formula, symmetry, system, theory, remark, result
an interstitial O2 molecule in amorphous In-Ga-Zn oxide (In:Ga:Zn = 3:1:1), -, "at a site beside a void where it rests at charge 0 as a triplet O2 molecule, with O bonded to no metal, and O bonded to In at 2.61 Å", HISS, "a learned potential made the glass; not checked against measurements, and a related check on crystals missed; one site in one model", effective Hubbard correlation energy U of the defect 0.62 eV
the gas-phase reaction Ir(MeCp)(cod) → Ir(cod) + MeCp, -, "cod: 1,5-cyclooctadiene", ωB97M-V//PBE0-D3(BJ), not checked against measurements, "BDE at 298 K 476.9 kJ mol⁻¹; reaction Gibbs energy, Δ_rG, at T = 298 K and p = 1 bar 412 kJ mol⁻¹; reaction Gibbs energy, Δ_rG, at T = 500 K and p = 1 bar 367 kJ mol⁻¹; reaction Gibbs energy, Δ_rG, at T = 700 K and p = 1 bar 322 kJ mol⁻¹"
BaPd2Bi2, P21/m, r2SCAN-optimized geometry with lattice parameters b < a < c, r2SCAN + spin-orbit coupling + Boltzmann transport with a constant mean free path, "the same calculation in r2SCAN missed its lab check; without dispersion, so weakly bound layers or chains may lie too far apart; so anisotropic that a polycrystal's value can lie far from the mean", n_H(295 K) from the magnitude of the mean Hall coefficient 3.47 ×10²² cm⁻³; Hall mobility per nm of mean free path at 295 K 0.754 cm2/V·s
amorphous phase of In-Ga-Zn-O with 3:1:2 cation stoichiometry, -, "In atom (bonded to 5 O; 3.52 Å from the defect) at an O vacancy holding two H (charge +2; as one H on metal and a hydroxyl; the missing O was bonded to 4 In; nearest metals In at 2.0 Å, In at 2.2 Å, In at 2.3 Å, In at 2.5 Å and Ga at 3.5 Å)", LAK on r2SCAN geometries, "such values missed their lab check, which had only other elements; a learned potential made the glass; includes a lasting rearrangement of the glass", C_Q(¹¹⁵In) -250 MHz
zinc-blende AlP, F-43m, "boron atom occupying an aluminum lattice site, growth conditions chosen to minimise the dopant's formation energy, chemical potentials of -0.26 eV (B) and -0.79 eV (Al) referenced to the elements", r2SCAN with HSE06 band edges, not checked against measurements, formation energy E_f of the defect with charge +2 for a Fermi level at the top of the valence band 2.27 eV; formation energy E_f of the defect with charge 0 for a Fermi level at the top of the valence band 1.50 eV; ΔH_f (E_F = E_VBM + E_g/2) 1.50 eV
amorphous phase of In-Ga-Zn-O with 1:2:1 cation stoichiometry, -, "O atom (bonded to 1 In and 3 Zn; 2.60 Å from the defect) at an O vacancy holding one H (charge +1; as H on metal; the missing O was bonded to 1 In, 2 Ga and 1 Zn; nearest metals Ga at 1.8 Å, Ga at 2.1 Å, In at 2.2 Å, Zn at 2.4 Å and Zn at 3.6 Å)", LAK on r2SCAN geometries, "such values missed their lab check; a learned potential made the glass; the sign means little, as η is near 1", C_Q (e²qQ/h) of ¹⁷O -0.78 MHz
dissociation of adsorbed CH3CH2CH3 into adsorbed CH3CH2CH2 and H on the Hf/N-terminated HfN(100) surface, -, -, r2SCAN+rVV10//rev-vdW-DF2, not checked against measurements; the program warned about an electronic state, Δ_rE for separately adsorbed species -0.42 eV
gas-phase dissociation AlMe(O2CH) → Al(O2CH) + CH3, -, -, CCSD(T)//ωB97X-D3(BJ), not checked against measurements, energy required to break the bond at T = 0 K 1.82 eV
BaRh3Pb6, Cmcm, "r2SCAN structure, axes c < a < b", HSE06 + Boltzmann transport with a constant relaxation time, the same calculation in r2SCAN missed its lab check on Hall coefficients for a constant mean free path; the mean Hall coefficient's sign depends on the scattering that is assumed; so anisotropic that a polycrystal's value can lie far from the mean, "ordinary R_H at 295 K (H ∥ a, low-field limit, negative if electron-like) 3.42 ×10⁻¹⁰ m³/C; low-field ordinary Hall constant at 295 K for a field applied along the b direction (positive if hole-like) 4.43 ×10⁻¹⁰ m³/C; R_H (ordinary, B → 0, B ∥ c, T = 295 K, negative if electron-like) 5.22 ×10⁻¹⁰ m³/C; ordinary Hall effect (OHE) coefficient averaged over orientations at 295 K (weak field, negative for electrons) 4.35 ×10⁻¹⁰ m³/C"
InN, -, magnesium atom occupying an indium lattice site, r2SCAN, -, magnesium Bader net charge at a total defect charge of -1 1.70 e
dissociative ionization of gaseous Te(CF3)Cl by electron impact to give TeCl + CF3⁺ + 2 e⁻, -, -, PBE0-D3(BJ)//ωB97X-D3(BJ), not checked against measurements, thermodynamic threshold (T = 0 K) 11.06 eV
Q³ α-cristobalite SiO2(101) surface (4.9 SiOH nm⁻²), -, "band of the symmetric N-C stretch of CH3 bonded to N (mixed with the rock of CH3 bonded to N; one mode per cell) at the reacting site after the step O-H* + Mo(NtBu)2(NMe2)2 → O-Mo(NtBu)2(NMe2)* + HNMe2, lateral cell size 1.6 nm²", rev-vdW-DF2, such values missed their lab check in r2SCAN+rVV10; the product may have lower forms, band position (harmonic approximation) 954 cm⁻¹
TaB, Cmcm, -, r2SCAN, not checked against measurements, "(ρ₀λ)_a, constant mean free path 19.1 ×10⁻¹⁶ Ω m²; ρ₀λ product along b (constant mean free path approximation) 13.0 ×10⁻¹⁶ Ω m²; ρ₀λ product along c (constant mean free path approximation) 12.9 ×10⁻¹⁶ Ω m²; direction-averaged ρ₀λ product (constant mean free path approximation) 14.5 ×10⁻¹⁶ Ω m²"
"a-InGaZnO4 surface, OH coverage 6.9 nm⁻²", -, "etch step *Ga + *OH + HF(g) + NH3(g) → *Ga-F + H2O(g) + NH3(g) (HF turning OH into H2O, with NH3 as the proton's relay, with its F going to Ga), lateral cell area of 1.16 nm²", HSE06-D3(BJ)//r2SCAN+rVV10, "not checked against measurements; one patch of a glass that a learned potential made; the product is barely a minimum; the surface is metastable, as it has a lower form", "energy of the adsorbed products relative to the separated reactants, before desorption -1.51 eV; energy to desorb both gaseous products 1.17 eV"
RuBr(CO) + Br⁻ channel of DEA to gaseous RuBr2(CO), -, -, ωB97M-V//ωB97X-D3(BJ), not checked against measurements; a ground state's spin is unsure, thermodynamic threshold (T = 0 K) -0.41 eV
gaseous HfCl2(NEt2)⁺, -, "singlet, rearranged, cation of: dichloro(diethylamido)hafnium", ωB97X-D3(BJ), -, stockholder (Hirshfeld) charge on Hf 0.84 e; Hirshfeld partial charge on each chlorine atom -0.12 e